Calculated properties

Formula & Symmetry & System & Theory & Near-Fermi-level density of states (DOS, window half-width ≈ 0.4 eV) [states/eV per atom] \\
\hline
FeBaP & P4/nmm, no. 129 & V_Ba⁰, 24-atom cell & LDA & 0.786 \\